formula & symmetry & case & functional & volume [Å³ per atom] \\
\hline
B₂NP & R3m, No. 160 & +2% biaxial strain in the (0001) plane & GGA-PBE & 9 \\